## CuTcF6 (R-3), biaxially strained by +1.5% in the (0001) plane
AM05 results
remark: doubtful: the average over energy may be far from the value at the Fermi level itself, and can even change the other way
DOS within ~0.2 eV of EF: 1.527 states/eV per atom